Computed values

Within rev-vdW-DF2, the band of the O-H stretch of weakly hydrogen-bonded OH bonded to two Al (the lower in wavenumber of 2 such; one mode per cell) at the reacting site before the step O-H* + O-SiMe2(NMe2)* → (O)2SiMe2* + HNMe2 (earlier: SiMe2(NMe2)2 binds at O-H and loses NMe2 as HNMe2) on α-Al2O3(0001) (hydroxylated, bridging OH: 15.3 nm⁻²) (cell area 1.4 nm²) (remark: such values missed their lab check in r2SCAN+rVV10) is found to have a harmonic vibrational wavenumber ν̃ of 3722 cm^-1.
gaseous YCl2(NMe2) (name: dichloro(dimethylamido)yttrium) was studied in binary-encounter-Bethe (BEB) theory on G0W0 levels//ωB97X-D3(BJ) (remark: not checked against measurements), where its total ionisation cross section σ_ion for 70 eV electrons equals 20.1 Å², its total ionisation cross section σ_ion for 100 eV electrons equals 19.3 Å², its total ionisation cross section σ_ion for 200 eV electrons equals 15.0 Å², its total ionisation cross section σ_ion for 500 eV electrons equals 8.68 Å² and its total ionisation cross section σ_ion for 1000 eV electrons equals 5.22 Å².
An ordered monolayer of the amine C18H39N (R-NH2 → RNH2*, R = octadecyl) on Ti(0001) (clean surface) (5.39 × 10¹⁴ molecules/cm², 2 per cell) was studied in optB88-vdW on rev-vdW-DF2 geometries (remark: not checked against measurements; r2SCAN+rVV10's magnetism here may be an artefact; without spin, though the layer may be magnetic), where its monolayer formation energy per molecule from the uncoated substrate and the vapor (negative values favorable) equals -3.09 eV.
GaP (F-43m) with a substitutional silicon concentration of 1.5×10²¹ cm⁻³ (6.25% of the gallium sublattice) (periodic dopants in charge state q = 0, undoped lattice parameters from r2SCAN, w/o SOC) was studied in HSE06 on r2SCAN geometries (remark: not checked against measurements), where its conduction band energy at the L point with respect to the CBM in the pristine host equals 0.238 eV, its doping-induced shift of the L valley relative to the conduction band edge equals -0.025 eV, its energy of the zone-centre electron valley measured from the conduction-band edge, without doping equals 0.505 eV and its change in Γ-valley energy upon doping, measured from the conduction band edge equals 0.102 eV.
the F-43m AlAs host with magnesium incorporated at 1.56% of the aluminum lattice positions (3.4×10²⁰ cm⁻³) (periodic dopants in charge state q = 0, undoped lattice parameters from r2SCAN, w/o SOC) was studied in LAK on r2SCAN geometries (remark: not checked against measurements), where its hole Fermi energy (Ev − EF) with the acceptors replaced by host atoms and their holes compensated by jellium equals 0.092 eV.
Ni(PF3)4 on Al/Ni-terminated NiAl(110) in the presence of preadsorbed CH3 (2.4 × 10¹⁴ cm⁻²) (surface cell area 1.64 nm²) was studied in RPBE//rev-vdW-DF2 (remark: the same calculation in rev-vdW-DF2 missed its lab check on clean surfaces), where its ΔE_ads (negative for stable adsorption) equals 0.24 eV and its weakening of adsorption relative to the clean surface (positive if weaker) equals 0.06 eV.
An O atom (bonded to 1 In, 2 Ga and 1 Zn; 3.10 Å from the defect) at interstitial H (charge -1; as H on metal; nearest metals Zn at 1.6 Å, Ga at 1.7 Å, Ga at 3.5 Å, In at 3.5 Å and In at 3.6 Å) in amorphous 1:1:2 indium-gallium-zinc oxide was studied in DFT (r2SCAN) (remark: not checked against measurements; a learned potential made the glass; usually not the lowest form at this charge; without the cell's charged background, about 0.2 eV higher per unit of positive charge; with the core hole its sign may differ), where its initial-state O 1s core-level binding energy shift relative to the O average in the defect-free film equals -0.26 eV and its defect-induced initial-state shift in the O 1s binding energy of the same atom equals -0.46 eV.
layered hexagonal phase of GaN with an indium cation fraction of 16.7%, constrained to stay flat (film constrained in plane to the (0001) net of the wurtzite phase, equibiaxial strain -3%, alloy modeled by one Ga40In8N48 SQS) was studied in DFT-PBEsol (remark: the same calculation in HSE06 missed its lab check), where its calculated E_gap (counting any defect levels) equals 1.10 eV.
An O atom (bonded to 2 In and 1 Ga; 3.10 Å from the defect) at interstitial H (charge -1; as a hydroxyl; nearest metals Ga at 2.5 Å, In at 2.7 Å, Ga at 2.7 Å, In at 2.9 Å and Ga at 3.1 Å) in amorphous 3:1:1 indium-gallium-zinc oxide was studied in LAK on r2SCAN geometries (remark: such values missed their lab check; a learned potential made the glass; it may ionize in a larger cell; metals trap two of the electrons, and in HSE06 such forms are almost never as stable as charge +1; includes a lasting rearrangement of the glass), where its C_Q(¹⁷O) equals 3.76 MHz.
The Be_C-N_C associate in diamond (C) (charge 0, spin 1/2, about Cs symmetry, nucleus: N with 3 C at 1.50 to 1.51 Å and 1 Be at 1.62 Å, part of the defect, 2.75 Å from the atom with the most spin) was studied in DD-PBE0 on HSE06 geometries, where its isotropic part of the nitrogen-14 hyperfine tensor equals -1.41 MHz, its ¹⁴N anisotropic hyperfine constant b (A∥ = a + 2b) equals 0.36 MHz, its ¹⁴N quadrupole coupling constant e²qQ/h equals -5.07 MHz and its net unpaired spin inside the atomic Voronoi polyhedron equals 0.004 electrons.
The Ta_Hf defect in ordered Hf0.5Zr0.5O2 (space group Pc, monoclinic) (polar orthorhombic phase, Hf and Zr in alternate (001) planes, charge -1, spin 1, about C1 symmetry, nucleus: Hf with 7 O at 2.05 to 2.22 Å, 3.48 Å from the atom with the most spin) was studied in hybrid DFT (HSE06), where its net unpaired spin inside the atomic Voronoi polyhedron equals 0.010 electrons, its local s-channel spin population (PAW-sphere projection) equals 0.001 electrons and its atomic d spin population ρd (PAW sphere) equals 0.009 electrons.
Within rev-vdW-DF2, the band of the O-H stretch of OH bonded to Ga (one mode per cell) at the reacting site after the step O-AlCl2* + H2O → O-AlCl(OH)* + HCl (earlier: AlCl3 monomer binds at O-H and loses Cl as HCl) on amorphous InGaZnO4 surface carrying 6.9 × 10¹⁴ OH/cm² (cell area 1.2 nm²) (remark: one small patch, and a learned potential made the glass; the product may have lower forms) is found to have a mean internuclear distance r of the bonds taking part in the stretch of 0.973 Å.
Within HSE06 on r2SCAN geometries, an O atom (bonded to 1 In and 2 Ga; 3.07 Å from the defect) at an O vacancy (charge +2; the missing O was bonded to 2 In and 1 Ga; nearest metals In at 1.9 Å, In at 2.3 Å, Ga at 2.6 Å, Ga at 3.1 Å and In at 3.2 Å) in amorphous indium-gallium oxide (1:1 In:Ga) (remark: such values missed their lab check; a learned potential made the glass) is found to have a C_Q(¹⁷O) of 5.98 MHz.
The Sr_Hf-Li_i associate in monoclinic HfO2 (charge 0, spin 1/2, about C1 symmetry, nucleus: O with 3 Hf at 2.03 to 2.13 Å, 2.77 Å from the atom with the most spin) was studied in hybrid DFT (HSE06) (remark: this charge is never the stable one), where its ¹⁷O hyperfine coupling (Axx + Ayy + Azz)/3 equals -3.51 MHz, its ¹⁷O anisotropic hfi parameter (A∥ − a)/2 equals -3.29 MHz, its net unpaired spin inside the atomic Voronoi polyhedron equals 0.018 electrons, its local s-channel spin population (PAW-sphere projection) equals 0.001 electrons and its local p-channel spin population (PAW-sphere projection) equals 0.015 electrons.
Within DFT (r2SCAN), near-interface Si dangling bond (back bonds: 2 Si, 1 O) in Al2O3 on Si(001) (0.6 Å into the Si from interface 2, the lower (001) face of Si against Al2O3, total charge 0, reaction: Si-H → H in one of that atom's back bonds) (remark: one path at one site in one model; only H's modes are counted, with one too many at the saddle; the same calculation in HSE06 missed its lab check) is found to have a zero-point energy correction to the forward activation energy, with hydrogen of -0.042 eV, a ZPE correction to Ea,fwd with D in place of H of -0.030 eV, a ΔZPE‡_rev (H) of -0.012 eV, a zero-point energy correction to the reverse barrier for deuterium of -0.009 eV, a ZPE(final state) − ZPE(initial state), H isotope of -0.030 eV and a reaction ZPE change, products minus reactants, with D of -0.021 eV.
A C atom (bonded to 3 Si at 1.79 to 1.80 Å; 2.4 Å from the defect's centre; 1.0 Å into the 4H-SiC from the interface at the Si face (0001) of 4H-SiC) at a Si vacancy with added 2 H (charge -1; spin moment 1 μB; 3.4 Å into the 4H-SiC from the interface at the Si face (0001) of 4H-SiC) in a stack of SiO2/4H-SiC stack with (0001) and (000-1) interfaces was studied in r2SCAN ΔSCF on HSE06 geometries (remark: atoms' shifts narrowly missed their lab check; one small model of the interface; the mean of any spin-split line), where its EB(C 1s) − ⟨EB⟩(C 1s inside defect-free 4H-SiC) equals -1.89 eV.
The Mn_i defect in GaSb-I was studied in r2SCAN+rVV10 (remark: this charge state isn't settled), where its Bader charge on Mn for defect charge state q = +2 equals 0.88 e and its Bader charge on Mn for defect charge state q = +1 equals 0.69 e.
Zn_5 on clean β-Si3N4(0001) (lowest-energy geometry found, no chemical reaction with the support) was studied in r2SCAN+rVV10 (remark: this method missed its lab check; the intact adatom is only metastable; the surface is metastable, as it has a lower form), where its island binding energy per atom with respect to well-separated adatoms (> 0 if bound) equals 0.17 eV and its energy required to detach a single atom from the cluster onto the bare surface as an isolated adatom equals 0.20 eV.
Within TASK, Zn on Hf's site near the interface of amorphous HfO2 on amorphous In3GaZn2O8 (0.1 Å into the amorphous In3GaZn2O8 from interface 1, at a site bonded to 6 O) (remark: one site in one model; a metastable level in HSE06; the glass itself may hold the carrier; the same calculation in HSE06 missed its lab check) is found to have a (-1/-2) charge transition level above the a-In3GaZn2O8 VBM of 0.12 eV.
One Cl2 molecule in amorphous-phase GeS2 was studied in transition-state theory on r2SCAN on r2SCAN+rVV10 geometries (remark: not checked against measurements; a learned potential made the glass; for the intact gas, which may also react with the glass; uncertain by an order of magnitude or more; a real film may be far more permeable; in some cells the gas reacts beyond the saddle, or the barrier is only a lower bound for its path, or one of the path's saddles is unconfirmed, so the barrier may be too low), where its common logarithm of the infinite-dilution permeability in mol m⁻¹ s⁻¹ Pa⁻¹ at T = 200 °C (median of 5 supercells) equals -27.4 and its common logarithm of the infinite-dilution permeability in mol m⁻¹ s⁻¹ Pa⁻¹ at T = 400 °C (median of 5 supercells) equals -23.9.
the aqueous conversion of [Bi(SO4)(OH)(H2O)6] (square antiprismatic, singlet, ligand bound by 1 sulfuryl O) to [Bi(SO4)(OH)(H2O)4] (pentagonal bipyramidal, singlet, ligand bound by 2 sulfuryl O) (balanced by liquid water; ligand, in any protonation state: sulfate) was studied in ωB97M-V/SMD//B3LYP-D4 with 12 explicit outer waters and a learned potential's vibrations (remark: not checked against measurements; unsure by about 10 kJ/mol), where its standard ΔG at 25 °C equals 5.0 kJ/mol.
Within harmonic transition-state theory on RPBE//rev-vdW-DF2, the reaction Nb(Cp)* → Nb(cyclo[CCHCHCHCH])* + H* on Si-terminated NbSi2(10-12) precovered with 15.6 Si per nm² (surface cell area 1.53 nm²) (remark: the surface itself rearranges; the layer rearranges into a lower form than its reference; an adsorbed state may be short-lived; the layer has a lower arrangement that the search missed; the saddle has no imaginary mode on a rigid slab; counts from the reactant's rearranged layer; the layer is metastable; the barrier may be too low, as DFT didn't follow the whole path; the saddle is mainly another motion than the bond's breaking; may be too fast, as any rise to the separated fragments isn't counted) is found to have a 200 °C forward rate constant, log10(k/s⁻¹) of -4.2, a 300 °C forward rate constant, log10(k/s⁻¹) of -1.4 and a 400 °C forward rate constant, log10(k/s⁻¹) of 0.7.
Within hybrid DFT (HSE06), the Li_Ga-Zn_Ga associate in wurtzite GaN (space group P63mc, hexagonal) (spin magnetic moments of 2 and 1 μB in charge states +1 and 0, respectively) is found to have a (0/+1) defect level above the top of the valence band of 0.59 eV and a (0/+1) defect level below the bottom of the conduction band of 2.62 eV.
Within rev-vdW-DF2 on r2SCAN+rVV10 geometries, the reaction Zr-O + NH3 → Zr-NH2 + H-O of one molecule with one Zr-O bond in amorphous Zr2Al2O7 (at one 2.02 Å bond picked as typical, with the attacked Zr bonded to 7 O, and the leaving O to 1 Al and 2 Zr at angles of 106° and 121° to the bond) (remark: barely checked against measurements; a learned potential made the glass; other bonds change too; probably about 0.2 eV too low, to judge by coupled cluster on molecules; the search is unsure in glasses with a metal; the attacked bond doesn't fully break; includes a lasting rearrangement of the glass) is found to have an energy of the transition state with respect to the separated reactants (free molecule and glass) of 3.39 eV.